- orthorhombic Gd2O5Ti: r2SCAN+U (remark: without LO-TO splitting) highest phonon wavenumber at q = 0 (without LO–TO splitting) 848 1/cm